DFT results

trigonal Hf3TiSe8 (P-3m1, #164) / PET-OMAD-S (machine-learned potential) (remark: doubtful: it includes the strain energy of another functional's geometry) / energy of mixing from HfSe2 and TiSe2 in the P-3m1 structure 13.06 meV/atom